Simulation summary

compound	space group	case	theory	remark	formation energy [eV]
hafnium germanate	No. 65	neutral lithium at an interstitial site, 24-atom supercell, elemental reference states	MACE-MPA-0 (machine-learned potential)	-	-1.0
Mg4SSe2Te	Cm	neutral S-on-Te antisite, 32-atom cell, from the pure elements	rSCAN	doubtful: it includes the strain energy of another functional's geometry	-1.2